Calculated properties

formula  system  functional  remark  result
the aqueous cleavage of the Ge-H bond of GeH(GeH3)F-H (a cluster model of germanium) by OH⁻  3 further explicit waters, etchant at 1 mol/L, associative path  ωB97M-V/SMD//B3LYP-D4  this method missed its lab check; no saddle was found, so a constrained structure stands in for it  ΔE‡_el (separated reactants → TS1, Ge-O bond formation) -21.6 kJ mol⁻¹; E_el(TS2, Ge–H cleavage) − E_el(separated reactants) 35.5 kJ mol⁻¹
splitting of the silicon–chlorine bond of SiH2(SiH3)–Cl (a cluster mimicking silicon etched with a halogen) by solvent water with assistance from HF  associative attack at 1 molar etchant, with 3 more water molecules included explicitly  ωB97M-V/SMD//B3LYP-D4  this method missed its lab check; no saddle was found, so a constrained structure stands in for it  ΔE‡_el (separated reactants → TS1, Si-O bond formation) -15.3 kJ mol⁻¹
oxidation of the Ge-H bond in the SiGe cluster model Ge(SiH3)2F-H by aqueous peracetic acid  reactants plus 3 explicit H2O, etchant conc. 1 M, multistep oxidative route  ωB97M-V/SMD//B3LYP-D4  this method missed its lab check; no saddle was found, so a constrained structure stands in for it  ΔE‡_el (separated reactants → TS1, Ge-O bond formation) -27.1 kJ mol⁻¹
Si–N bond cleavage in SiH3-NHSiH3 (H-rich nitride or polysilazane model cluster) via acidic hydrolysis with aqueous H3O⁺  associative attack at 1 molar etchant, with 3 more water molecules included explicitly  ωB97M-V/SMD//B3LYP-D4  this method missed its lab check; no saddle was found, so a constrained structure stands in for it  ΔE‡_el (separated reactants → TS1, Si-O bond formation) -13.9 kJ mol⁻¹; E_elec(TS2, Si–N breaking and H transfer) − E_elec(separated reactants) -23.3 kJ mol⁻¹